{"formula": "a single Mo adatom on Si(100)-(2×1), with one H on each dimer atom", "case": "including any reaction with the surface", "xc": "HSE06+D3(BJ)//r2SCAN+rVV10", "remark": "the same calculation in r2SCAN+rVV10 missed its lab check; an atom lies within the surface; it reacts with the surface, and a lower structure may well be missing", "adatom binding energy Eb, free-atom reference (positive = bound) [eV]": 2.67}
{"formula": "a single Re adatom on bare α-Al2O3(0001)", "case": "unreacted with the surface", "xc": "rev-vdW-DF2", "remark": "the same calculation in r2SCAN+rVV10 missed its lab check", "adatom binding energy Eb, free-atom reference (positive = bound) [eV]": 1.31}
{"formula": "Rh_1 on monolayer MoS₂", "case": "no chemical reaction with the support", "xc": "HSE06+D3(BJ)//r2SCAN+rVV10", "remark": "the same calculation in r2SCAN+rVV10 missed its lab check", "adatom binding energy Eb, free-atom reference (positive = bound) [eV]": 2.72}
{"formula": "single In adatom on Ru(0001), with a quarter layer of O in hcp hollows (2×2)", "case": "no chemical reaction with the support", "xc": "RPBE", "remark": "the same calculation in r2SCAN+rVV10 missed its lab check", "adatom binding energy Eb, free-atom reference (positive = bound) [eV]": 2.38}
{"formula": "a single Pd adatom on bare TiN(100)", "case": "unreacted with the surface", "xc": "r2SCAN+rVV10", "remark": "this method missed its lab check; the program warned about an electronic state", "adatom binding energy Eb, free-atom reference (positive = bound) [eV]": 2.83}
{"formula": "single Ag adatom on α-cristobalite SiO2(101) with 4.9 single silanols per nm²", "case": "no chemical reaction with the support", "xc": "GGA-PBEsol", "remark": "the same calculation in r2SCAN+rVV10 missed its lab check", "adatom binding energy Eb, free-atom reference (positive = bound) [eV]": 0.23}